Calculations on an O vacancy with added H and F near the interface of amorphous Al2O3 on β-Ga2O3(-201) (1.1 Å into the a-Al2O3 from interface 1) with DFT-HSE06 (remark: one site in one model; its depth differs with its charge; not checked against measurements) yield a binding energy (positive if bound) relative to a free H atom and a free F atom (Fermi level at the CBM of β-Ga2O3) of 7.93 eV.
With HISS, we obtain for an O vacancy with added H and F near the interface of GeO2 on Ge(001) (0.4 Å into the a-GeO2 from interface 1) (remark: one site in one model; not checked against measurements) an E_b relative to isolated H and F atoms (positive if bound), charge state q = +2 before and after binding of 7.66 eV, an E_b relative to isolated H and F atoms (positive if bound), charge state q = +1 before and after binding of 6.33 eV, an E_b relative to isolated H and F atoms (positive if bound), charge state q = 0 before and after binding of 7.08 eV, a binding energy (positive if bound) relative to a free H atom and a free F atom (Fermi level at the VBM of Ge) of 7.38 eV, a binding energy (positive if bound) relative to a free H atom and a free F atom (Fermi level at mid-gap of Ge) of 7.08 eV and a binding energy (positive if bound) relative to a free H atom and a free F atom (Fermi level at the CBM of Ge) of 7.08 eV.
With HISS, we obtain for an O vacancy with added H and F near the interface of orthorhombic Hf0.5Zr0.5O2(100) on amorphous SiO2 (0.7 Å into the orthorhombic Hf0.5Zr0.5O2 from interface 1) (remark: one site in one model; its depth differs with its charge; not checked against measurements) an E_b relative to isolated H and F atoms (positive if bound), charge state q = 0 before and after binding of 9.10 eV.